First-principles data

MS2 run on Be2Cu4SnGeS8 in C2 (remark: doubtful: it includes the strain energy of another functional's geometry) finished: enthalpy of mixing ΔH_mix from the I-4 end members BeCu2GeS4 and BeCu2SnS4 = 4.298 meV/atom